monoclinic VAlO<sub>3</sub> in P2<sub>1</sub>/m, (100) facet, 9.8 Å film
functional: r2SCAN+D3(BJ)-ATM
remark: not the ground state
ionization potential (IP): 4.88 eV

tetragonal LaGa<sub>6</sub>Al in P4/mmm, substitutional Hg on the Ga site (next to 2 Al and 3 Ga), 1 in 24
functional: WC
DOS near E<sub>F</sub> (about ±0.4 eV): 0.353 states/eV per atom

Sc2Ni2In in P4/mbm, (100) surface, 7.1 Å film
functional: DFT-LDA
work function: 3.55 eV

Hf4GaSnN2 in P-6m2
functional: r²SCAN
DOS near E<sub>F</sub> (about ±0.4 eV): 0.338 states/eV per atom

tetragonal W<sub>5</sub>Mo<sub>3</sub> in P4/mmm, (110) facet, 4.4 Å film
functional: WC
remark: doubtful: it includes the strain energy of another functional's geometry
surface energy per unit area: 3.37 J m⁻²

trigonal CdZn<sub>3</sub>S<sub>2</sub>Te<sub>2</sub> in P3m1, (11-20) facet, 8.3 Å film
functional: r²SCAN
surface energy per unit area: 0.28 J m⁻²

Co<sub>3</sub>Zn<sub>2</sub>Ge<sub>2</sub>, (0001)-oriented slab, about 13 Å thick (on the ordered crystal's own axes), with Ag for the outermost Zn
functional: DFT-LDA
work function: 3.94 eV

monoclinic Pb<sub>3</sub>S<sub>2</sub>Se in P2<sub>1</sub>/m, (010) facet, 4.2 Å film
functional: GGA-PBEsol
surface energy per unit area: 0.26 J m⁻²

tetragonal HfTiMoPd in P4mm
functional: BLYP
DOS near E<sub>F</sub> (about ±0.2 eV): 0.659 states/eV per atom
mean Fermi speed: 3.484 10⁵ m/s

hexagonal Ba<sub>2</sub>Mg<sub>6</sub>Si<sub>3</sub> in P-62m
functional: SCAN+rVV10
DOS near E<sub>F</sub> (about ±0.4 eV): 0.359 states/eV per atom

hexagonal YTlSSe in P6<sub>3</sub>mc
functional: r²SCAN
formation enthalpy: -1.69 eV atom⁻¹

tetragonal BaZn<sub>2</sub>Bi<sub>2</sub> in I4/mmm, neutral Ba self-interstitial, 25-atom cell, from the pure elements
functional: r²SCAN
remark: doubtful
formation energy E<sub>f</sub>: 1.91 eV

trigonal Ga<sub>4</sub>Al<sub>2</sub>As<sub>3</sub>Sb<sub>3</sub> in P3m1, neutral Ga antisite on the As site (site 3 of 3), 36-atom cell
functional: DFT-LDA
calculated HOMO-LUMO gap: 0.000 eV

ZrTa2Ir2Ga2 in R-3m, neutral Ir vacancy, 28-atom cell
functional: r2SCAN+SOC
DOS near E<sub>F</sub> (about ±0.4 eV): 0.484 states/eV per atom

orthorhombic Zr<sub>2</sub>ZnN in Cmcm, (001) facet, 6.6 Å film
functional: r²SCAN
average nearest-neighbor distance: 2.314 angstrom
geometric slab thickness excluding atomic radii: 4.678 angstrom
shortest nearest-neighbor distance: 2.174 angstrom

tetragonal Sc<sub>2</sub>VO<sub>5</sub> in I-4, substitutional Ta on the vanadium site (4-fold site), 1 in 5
functional: HSE
calculated HOMO-LUMO gap: 0.500 eV
total magnetic moment per cell: 5 μ_B
highest spin magnetic moment among all atomic sites: 1.021 μ_B